Computed values

When a Ga atom (bonded to 4 O; 2.98 Å from the defect) (the lower in coupling of 2 such) at interstitial H (charge -1; as H on metal; nearest metals Zn at 1.6 Å, Zn at 1.7 Å, Zn at 2.7 Å, Zn at 2.9 Å and Zn at 3.0 Å) in amorphous gallium zinc oxide with an atomic Ga:Zn ratio of 1:5 is calculated with DFT-r2SCAN (remark: such values missed their lab check; a learned potential made the glass; usually not the lowest form at this charge; includes a lasting rearrangement of the glass), the NQCC C_Q for Ga-71 is 6.6 MHz and the η<sub>Q</sub> is 0.54.
We ran HSE06 on r2SCAN geometries on a Ga atom (neighbours O at 1.92, 1.96 and 1.99 Å; H at 1.61 and 1.87 Å; nearest metal Ga at 3.02 Å; 1.61 Å from the defect) at an O vacancy holding two H (charge 0; as two H on metals; the missing O was bonded to 2 Ga and 1 Zn; nearest metals Ga at 1.7 Å, Ga at 1.9 Å, Zn at 2.0 Å, Ga at 3.0 Å and Ga at 3.2 Å) in amorphous Ga-Zn oxide (Ga:Zn = 5:1) (remark: such values missed their lab check; a learned potential made the glass) and found that its NQCC C_Q for Ga-71 is -28.0 MHz and its η<sub>Q</sub> is 0.78.
When a Ga atom (bonded to 5 O; 2.95 Å from the defect) at an O vacancy with one H 4.0 Å away (charge -1; as H on metal; the missing O was bonded to 2 Ga and 2 Zn; the metals nearest to the vacant site are Ga at 1.3 Å, Zn at 1.8 Å, Zn at 2.1 Å, Zn at 3.2 Å and Zn at 3.4 Å) in amorphous gallium zinc oxide with an atomic Ga:Zn ratio of 1:1 is calculated with LAK on r2SCAN geometries (remark: such values missed their lab check; a learned potential made the glass; metals trap two of the electrons), the NQCC C_Q for Ga-71 is 21.1 MHz.
We ran LAK on r2SCAN geometries on a Ga atom (bonded to 4 O at 1.83 to 1.95 Å) in amorphous indium gallium oxide with an atomic In:Ga ratio of 2:1 (no defects, quench #7) (remark: such values missed their lab check; a learned potential made the glass) and found that its NQCC C_Q for Ga-71 is 27.4 MHz.
We ran r2SCAN with semicore states on a Ga atom (bonded to 6 O at 1.91 to 2.30 Å) in amorphous Ga2O3 (defect-free, quenched sample 7) (remark: such values missed their lab check; a learned potential made the glass; the sign means little, as η is near 1) and found that its NQCC C_Q for Ga-71 is 12.7 MHz.
We ran HSE06 on r2SCAN geometries on a Ga atom (bonded to 4 O; 3.96 Å from the defect) at interstitial H (charge -1; as a hydroxyl; nearest metals Ga at 2.4 Å, In at 2.7 Å, Ga at 3.0 Å, Ga at 3.3 Å and Ga at 3.4 Å) in amorphous In-Ga-Zn oxide (In:Ga:Zn = 1:4:1) (remark: such values missed their lab check; a learned potential made the glass; metals trap two of the electrons, and in HSE06 such forms are almost never as stable as charge +1; includes a lasting rearrangement of the glass) and found that its NQCC C_Q for Ga-71 is 30.4 MHz.
When a Ga atom (neighbours O at 1.82, 1.82, 1.90 and 1.92 Å; nearest metal Ga at 2.65 Å; 3.52 Å from the defect) at an O vacancy (charge +2; the missing O was bonded to 2 Ga and 1 Zn; nearest metals Ga at 2.0 Å, Zn at 2.1 Å, Zn at 2.7 Å, Ga at 3.2 Å and Ga at 3.2 Å) in amorphous phase of In-Ga-Zn-O with 2:3:1 cation stoichiometry is calculated with HSE06 on r2SCAN geometries (remark: such values missed their lab check; a learned potential made the glass; includes a lasting rearrangement of the glass), the NQCC C_Q for Ga-71 is 19.7 MHz and the η<sub>Q</sub> is 0.13.
We ran LAK on r2SCAN geometries on a Ga atom (bonded to 5 O at 1.83 to 2.15 Å) in amorphous phase of In-Ga-Zn-O with 4:1:1 cation stoichiometry (no defects, quench #6) (remark: such values missed their lab check; a learned potential made the glass) and found that its NQCC C_Q for Ga-71 is -7.5 MHz.